Computed values

Calculations on TaAl3 intermetallic (I4/mmm, No. 139) (D0₂₂, (110)[1-11] shear, other stress components relaxed) with r2SCAN (remark: past the first instability in r2SCAN) yield a Ta-Al bond length (most elongated bond of this type) under a shear strain of 21% of 3.235 Å and a Ta-Al bond length (most elongated bond of this type) under a shear strain of 24.5% of 3.316 Å.